* initially bare cubic TaN(100), then modified (N replaced by O: 5.2 per nm²), recoil ejection of O from the surface, outermost O atom with 2 O-Ta bonds to the surface, recoil along the outward surface normal, 0.77 nm² cell, 0 K: r²SCAN molecular dynamics (remark: not checked against measurements; r2SCAN probably overstates the slab's magnetism) outward kinetic energy left to the O once it has escaped (estimated after a recoil of 9.127 eV) 0.31 eV, outward kinetic energy left to the O once it has escaped (estimated after a recoil of 11.85 eV) 3.20 eV
* pristine Al(111) after an uptake of 7.3 O atoms nm⁻², recoil ejection of O from the surface, outermost O atom with 3 O-Al bonds to the surface, recoil along the outward surface normal, 0.83 nm² cell, 0 K: r²SCAN molecular dynamics (remark: not checked against measurements) outward kinetic energy left to the O once it has escaped (estimated after a recoil of 10.56 eV) 0.37 eV, outward kinetic energy left to the O once it has escaped (estimated after a recoil of 10.98 eV) 1.17 eV, outward kinetic energy left to the O once it has escaped (estimated after a recoil of 11.88 eV) 2.42 eV